Q: What does GGA-PBEsol give for SrTiO₃ (perovskite, 8 f.u. cell, 4 Ca in place of Sr) ((111) thin film clamped to the SrRuO₃ substrate lattice, modeled by one SQS in space group P1) (remark: not checked against measurements; the perovskite cell's tilts and polarity may come from its cation order)?
A: The strain-induced energy change ΔE from the zero-stress state is 15.3 meV per formula unit.